Simulation summary

[r2SCAN] B_Si at the a-Ti0.62(Si,Ge)0.38/Si0.5Ge0.5 contact (sample 1, plane 4, site 2, neighbours: 2 Ge, 2 Si): dopant-induced volume change = -11.2 Å^3, energy remaining after the dopant is removed = -6e-05 eV, magnitude of the volume change remaining once the dopant is removed = 0.11 Å^3
[PET-MAD (a learned potential)] O adsorbed on monolayer Mo on Tc(0001): adsorption energy of atomic oxygen at 1/4 monolayer coverage = -5.44 eV, differential E_ad of O (θ from 1/4 to 1/2 ML) = -4.94 eV, differential O adsorption energy from 1/2 to 1 ML = -4.57 eV, perpendicular stretch frequency ν_⊥ of O adatoms at 1/4 ML = 535 cm^-1
[r²SCAN (CP2K, on a learned potential's structure, mesh ang: 28, transmission mesh ang: 130)] Σ9(114) grain boundary in Mo with S at interstitial site 1, C at interstitial site 3 and S at the tight substitutional site: specific resistance AR = 1.634 fΩ m²
[PET-MAD (a learned potential)] Si migration along O-Si⁴⁺-O in amorphous SiO2 (model A, around site 21, Si-O-Si angles 125° and 130°): energy difference for the hop (final minus initial) = 0.160 eV
[CCSD(T) at the basis limit] insertion of GaH into the H3CH2Si–NH2 bond: insertion activation energy ΔE‡ = 77.62 kJ mol⁻¹, ΔE_rxn = -72.31 kJ mol⁻¹
[PET-MAD (a learned potential)] Σ5(310) grain boundary in copper with one carbon atom in interstice 1 and another replacing the host atom at the tight site: E_seg per defect = -0.33 eV, E_GB = 0.42 J m⁻², GB excess volume = 0.678 angstrom
[LDA (VASP, on a learned potential's structure, mesh ang: 45)] Σ = 19 (116) CSL boundary in Mo (model 2) missing both its loosely packed atom and its tightly packed atom: E_seg per defect = -2.90 eV, E_GB = 2.173 J m⁻²
[r2SCAN] As for Ge in the film (site 5, with 3 Ti, 2 Ge and 1 Si as neighbours) at a contact of amorphous Ti0.33(Si,Ge)0.67 on Si0.5Ge0.5, sample 4: dopant-induced volume change = -0.636 Å^3, energy remaining after the dopant is removed = 0.00089 eV, magnitude of the volume change remaining once the dopant is removed = 0.35 Å^3